Compound & Symmetry & Theory & Elastic Debye temperature θ$_{D}$ [K] \\
\hline
Ba2SrZr2SnO9 & Cmmm & rigid-ion Morse (force field) & 541.1 \\